Simulation summary

HSE06 predicts that Pt2Ru in I4/mmm, No. 139 has a D(E) averaged from about 0.2 eV below to about 0.2 eV above E_F of 0.924 states/eV per atom and a mean magnitude of the group velocity on the Fermi surface of 5.269 10⁵ m/s.
LDA predicts that Cl_Te (site 3 of 4) in ZnCd5Te6 in R3, No. 146 (1 in 12) has a calculated electronic gap between occupied and empty levels of 0.000 eV.
r2SCAN+SOC gives the (11-20) surface of ordered In0.2Ga0.2Al0.6Sb in R3m, No. 160 (6.6 Å film) (remark: doubtful: it includes the strain energy of another functional's geometry) a surface energy of 0.59 J/m2.
r²SCAN gives InAsO4 in I41/amd a calculated smallest valence-to-conduction band gap at the same k-point of 2.578 eV.
vdW-DF-C09 predicts that Au_Cu in CuPdF6 in R-3, No. 148 (1 in 4) (remark: doubtful: it includes the strain energy of another functional's geometry) has a substitutional energy of 2.55 eV.
r2SCAN+D3(BJ) predicts that an atomically thin sheet of ordered ScSbSe1.5Te1.5 in Cm, No. 8 (2 layers) (remark: doubtful: the gap is so narrow that the bands may be crossed or inverted) has a calculated smallest valence-to-conduction band gap at the same k-point of 0.144 eV.
PET-MAD-S 1.6 (machine-learned potential) gives the (11-20) surface of BiTlLiCs in R3m, No. 160 (7.3 Å film) a surface energy of 0.34 J/m2.
HSE06 predicts that the (110) surface of BaCrO4 (barium chromate) in I41/amd, No. 141 (8.3 Å film) has a surface energy of 0.33 J/m2.